According to r²SCAN+rVV10, an O-vacancy–F complex near the interface of non-crystalline Al2O3 on SnO(001) (2.7 Å into the SnO from interface 1) (remark: one site in one model; one charge is only metastable; its depth differs with its charge; the same calculation in HSE06 missed its lab check) has a thermodynamic charge-state transition energy (+1/0) from the valence band top of SnO of 0.59 eV, a thermodynamic charge-state transition energy (+1/-1) from the valence band top of SnO of 0.62 eV and a thermodynamic charge-state transition energy (0/-1) from the valence band top of SnO of 0.65 eV.
At the rev-vdW-DF2 level, the reaction 3 HfSi(s) + Si3H8(g) → 3 HfSi2(s) + 4 H2(g) (remark: not checked against measurements) shows a reaction energy without zero-point or thermal corrections of -1.06 eV, a ΔG at 200 °C with each gas at 1 bar of -2.54 eV, a ΔG at 300 °C with each gas at 1 bar of -2.81 eV and a ΔG at 400 °C with each gas at 1 bar of -3.09 eV.
At the DFT (r2SCAN) level, an O atom (bonded to 3 In and 1 Ga at 1.89 to 2.39 Å) in amorphous 1:1:2 indium-gallium-zinc oxide (defect-free, quenched sample 7) (remark: such values missed their lab check; a learned potential made the glass) shows an electric quadrupole coupling constant C_Q of the O-17 nucleus of 2.12 MHz and a ηQ of 0.43.
According to r²SCAN+rVV10//rev-vdW-DF2, CH3CH2I* decomposition to CH2CH2I* and H* on the (111) face of iridium carrying 3.1 acetylacetonate groups per square nanometer (1.61 nm² cell, acac: acetylacetonate) (remark: not checked against measurements; the layer rearranges into a higher form than its reference, and a lower one may exist; an adsorbed state may be short-lived; the layer rearranges into a lower form than its reference; the layer has a lower arrangement that the search missed; the search may have missed a lower arrangement of the layer) has a surface reaction energy ΔE, each adsorbate in its own cell of -0.31 eV.
At the ωB97X-D3(BJ) level, the reactant complex of the gas-phase protolysis SiF(CH3)2(N(CH3)2) + HF → SiF2(CH3)(N(CH3)2) + CH4 (singlet) shows a Si–C distance (bond broken in the reaction) of 1.85 Å, a MBO(Si–C) for the bond broken during the reaction of 1.16, a H–F distance (bond broken in the reaction) of 0.98 Å, a MBO(H–F) for the bond broken during the reaction of 0.85, a Si-F bond distance (bond that forms during the reaction) of 3.34 Å and a Mayer bond order (MBO) of the Si–F bond created during the reaction of 0.05.
At the ωB97M-V//ωB97X-D3(BJ) level, the gas-phase oxidative addition CoCp(CO) + HBr → CoHCpBr(CO) (remark: this method missed its lab check on transition metals' reaction enthalpies; a species has a lower, rearranged form) shows an enthalpy of reaction at 298 K of -71.0 kJ/mol, a Gibbs free energy change for the reaction at 100 °C and 1 bar of -10.3 kJ/mol, a Gibbs free energy change for the reaction at 200 °C and 1 bar of 6.2 kJ/mol, a Gibbs free energy change for the reaction at 300 °C and 1 bar of 22.7 kJ/mol and a Gibbs free energy change for the reaction at 400 °C and 1 bar of 39.1 kJ/mol.
At the DFT (r2SCAN) level, the Ru_Mo-N_i pair in Mo [Im-3m] (108-site supercell, 3.55 Å apart, sharing 2 host neighbours, N beside 6 Mo) shows a change in total relaxation volume on association of the two defects of 0.0 Å³, a maximum displacement d_max of the host atoms of 0.37 Å, a net Bader charge of ruthenium of -0.82 e, a closest Ru-Mo contact of 2.72 Å, an offset Δr(Ru) from the lattice site of 0.05 Å and a net Bader charge of nitrogen of -1.51 e.
At the HSE06 on r²SCAN geometries level, a Zn atom (bonded to 4 O; 3.63 Å from the defect) at an O vacancy holding one H (charge -1; as H on metal; the missing O was bonded to 1 In and 2 Ga; nearest metals Ga at 1.7 Å, Ga at 1.8 Å, In at 2.4 Å, Zn at 2.8 Å and Zn at 3.2 Å) in amorphous InGaZnO4 (a-InGaZnO4) (remark: such values missed their lab check; a learned potential made the glass; metals trap two of the electrons, and in HSE06 such forms are almost never as stable as charge +1) shows a zinc-67 quadrupolar coupling C_Q of 24.4 MHz.